{"formula": "Zn2SnTe4", "sg": "I-4", "xc": "r²SCAN+D3(BJ)", "average volume per atom [Å³ per atom]": 31.5}